DFT results

reaction of MoI* with H* forming Mo* and HI* on Mo(111) | RPBE//rev-vdW-DF2 | activation barrier from the separately adsorbed reactants: 2.51 eV